First-principles data

Task: estimate the r²SCAN result for PdPtS2 (No. 47) (temperature: 300).
Answer: lattice thermal conductivity along c at 300 K by the Boltzmann equation in r2SCAN 41.53 W/(m K)

Q: What does r²SCAN give for TiZn2In(110) surface (No. 123)?
A: The surface energy is 1.4 J/m2.

Q: What does r2SCAN with independent particles and HSE06's gap, at long wavelengths give for delta-GaSe (P63mc)?
A: The long-wave birefringence by independent particles is 0.017 and the long-wave refractive index by independent particles is 2.71.
Measurements on GaSe (P-6m2) find a size of the birefringence of 0.34. Measurements on GaSe (phase not stated) find a refractive index of 3 (at 514 nm, coarsely rounded value).

Q: What does r²SCAN give for Y3SnSe2 (No. 15)?
A: The magnetic moment is 0.0 μB/atom.

Q: What does r²SCAN give for TiOF (No. 123) (remark: the magnetic order is undecided)?
A: The magnetic moment is 0.0 μB/atom.

Q: What does r2SCAN+rVV10 give for the (11-1) surface of BiGeO4 (P2/c)?
A: The work function is 6.7 eV.

Q: What does GGA-PBEsol give for Mg5Al14Si5P24 (No. 1)?
A: The volume is 21 Å³/atom.

Q: What does r²SCAN give for Ag3Au5S4 (R-3m)?
A: The formation energy is -0.1 eV/atom.